r2SCAN+rVV10 with HSE06 band edges run on α-MoO3 [No. 62], interstitial H, at the chemical potentials of the host's decomposition phases (remark: further charges may be stable) finished: formation energy with Fermi level at valence band top (charge +1) = -1.65 eV, formation energy with Fermi level at valence band top (charge 0) = 0.48 eV